Calculated properties

PBEsol gives Sr2Bi2O2Se3 (C2/m) (+3% biaxial strain in the (001) plane, other dimensions held) a calculated direct band gap of 1.130 eV.